{"formula": "tetragonal IrRhGe₄", "sg": "#123", "xc": "PBEsol", "formation energy [eV per atom]": -0.31}
{"formula": "tetragonal Au₅AgSb", "sg": "#123", "xc": "PBEsol", "volume [Å³ per atom]": 19.1}
{"formula": "monoclinic MnPd₆Au₂", "sg": "#12", "xc": "PBEsol+SOC", "magnetic moment [μB per atom]": 0.55}
{"formula": "tetragonal LaAu₂Cd₂", "sg": "#139", "xc": "HSE06", "volume [Å³ per atom]": 23.7}
{"formula": "orthorhombic TaMoPt₈", "sg": "#65", "xc": "optB88-vdW", "remark": "doubtful: it includes the strain energy of another functional's geometry", "formation energy [eV per atom]": -0.29}
{"formula": "tetragonal RbTlCu₂F₆", "sg": "#97", "case": "4 GPa", "xc": "MACE-MPA-0 (machine-learned potential)", "volume [Å³ per atom]": 13.6}
{"formula": "hexagonal manganese diboride", "sg": "#191", "case": "-1.2% strain applied along the [0001] axis", "xc": "rVV10+SOC", "magnetic moment [μB per atom]": 0.00, "experimental value": "unstrained MnB2 (P6/mmm): saturation moment per atom 0.19 μB (per Mn atom, corrected for Mn3B4 impurity)"}
{"formula": "tetragonal NbAg₅", "sg": "#123", "case": "keeping the ZrAg₅ lattice", "xc": "r2SCAN", "density of states within about 0.2 eV of the Fermi level [states/eV per atom]": 0.512}